DFT results

Fe3Sn in P63/mmc, Cr substituting for Sn, 1 in 6 | GGA-PBEsol (remark: doubtful) | DOS within ~0.4 eV of E_F: 0.822 states/eV per atom | electron spin polarization in an energy window around E_F: -23.78 % | net magnetic moment of the simulation cell (spin only): 34.05 Bohr magnetons | maximum local spin moment: 2.825 Bohr magnetons
PtCa2Ge2 in C2/m, #12, neutral platinum vacancy, 30-atom cell | r²SCAN | DOS within ~0.4 eV of E_F: 0.399 states/eV per atom
Ta3Zr2HfN6 in P3m1, #156, sodium-on-tantalum substitution (site 1 of 3), 1 in 12 | r²SCAN | DOS within ~0.4 eV of E_F: 0.255 states/eV per atom
Al11Re4 in P-1, #2 | r²SCAN | DOS within ~0.4 eV of E_F: 0.203 states/eV per atom